compound & functional & remark & E$_{act}$ vs. separately adsorbed reactants [eV] \\
\hline
elementary step cyclo[C(C(C)(CH$_3$))CHCHC(C)CHCH]* + O* -> cyclo[C(C(C)(CH$_3$))CHCC(C)CHCH]* + OH* on the Ru(10$\bar{1}$1) surface & optB88-vdW//rev-vdW-DF2 & the same calculation in rev-vdW-DF2 missed its lab check & 1.63 \\